| compound | space group | case | functional | remark | WF [eV] | measured |
|---|---|---|---|---|---|---|
| TiMoC | P3m1 | (11-20)-oriented surface, 4.5 Å film | PBE | - | 3.5 | - |
| B20 NiSi | P213 | (001) surface, 4.5 Å film | PBEsol | - | 4.8 | NiSi (Pnma): work function 4.84 eV |
| TiMoSi2 | P21/m | (010)-oriented surface, 9.9 Å film | PBEsol | - | 4.6 | - |
| NiAs-type chromium monotelluride | - | (10-10)-oriented surface, 10.5 Å film | revPBE | - | 4.3 | - |
| Zr2Ni | I4/mcm | (101) surface, 8.0 Å film | r2SCAN | - | 3.5 | - |
| MoPBr | R3m | ultrathin sheet, 4 layers | PBE | doubtful | 3.5 | - |
| Ba2SrPt3Sb3 | R32 | (10-10) surface, 6.8 Å film | optB88-vdW | - | 2.9 | - |
| NdRh2Si2 | I4/mmm | (100)-oriented surface, 6.1 Å film | optB88-vdW | - | 3.9 | - |
| ordered Zr0.5Ti0.5Te0.25Se1.75 | - | ultrathin sheet | PBEsol | - | 5.2 | - |
| NiBiP | Pca21 | (100) surface, 12.0 Å film | r2SCAN | - | 4.2 | - |
| FeB-type TiSi | Pnma | (100) surface, 13.1 Å film | PBE | - | 3.0 | - |
| tantalum nitride | - | (11-20)-cut slab, about 10 Å thick | PBE | - | 4.4 | - |
| manganese antimonide | - | (11-20)-cut slab, about 8 Å thick, with Ni for the outermost Mn | PBEsol | - | 4.8 | - |
| Si2CGe | P3m1 | (11-20)-oriented surface, 8.6 Å film | LDA | - | 4.5 | - |
| ZrGa2 | Cmmm | (010)-oriented surface, 13.0 Å film | vdW-DF-C09 | - | 3.7 | - |
| CoNiSi2 | - | (010)-cut slab, about 12 Å thick (on the ordered crystal's own axes), with Ru for the outermost Co | r2SCAN | - | 4.2 | - |
| Ta2Nb2BC | P-3m1 | (10-10)-oriented surface, 5.4 Å film | rev-vdW-DF2 | - | 4.0 | - |
| copper | - | (001)-oriented surface, 10.7 Å film | LDA | - | 5.0 | work function 4.59 eV (fcc, single crystal, (001) face) |
| CuZnSe2 | R3m | (11-20)-oriented surface, 7.8 Å film | PBEsol | - | 5.6 | - |
| TiAl2 | Cmmm | (010)-oriented surface, 6.1 Å film | PBEsol | - | 4.3 | - |
| MgMnN2 | I-42d | (110)-oriented surface, 8.0 Å film | PBEsol | doubtful | 4.0 | - |
| PbSiGe2 | R3m | (11-20)-oriented surface, 8.3 Å film | PBE | - | 4.5 | - |
| HfZrCN | Pmn21 | (100)-oriented surface, 4.8 Å film | r2SCAN+D3(BJ) | - | 3.4 | - |
| D023 ZrAl3 | I4/mmm | (100) surface, 8.0 Å film | r2SCAN+D3(BJ) | - | 4.3 | ZrAl3 (phase not stated): work function 3.31 eV (1400 K, approximate) |
| Sc3In | - | (111)-cut slab, about 8 Å thick, with Cd for the outermost In | PBE | - | 3.1 | - |
| rutile vanadium dioxide | - | (100)-oriented surface, 13.7 Å film | HSE03 | doubtful: this k-mesh is coarse for a metal | 6.2 | VO2 (P21/c): work function 4.81 eV |
| TiAl | P-3m1 | (10-10) surface, 5.1 Å film | LDA | - | 4.4 | - |
| SnPtTe4 | C2/m | (100)-oriented surface, 10.9 Å film | PBE | - | 4.4 | - |
| Ni3Al4 | C2/m | (001)-oriented surface, 13.5 Å film | vdW-DF-cx | - | 4.2 | - |
| Li3Ga2 | R-3m | (0001)-oriented surface, 13.8 Å film | PBEsol | - | 4.4 | - |
| PtPdSi2 | Pmn21 | (100)-oriented surface, 3.5 Å film | PBE | - | 4.8 | - |
| ordered SnSi1.5Ge1.5C | R3m | (11-20)-oriented surface, 7.4 Å film | optB86b-vdW | - | 4.5 | - |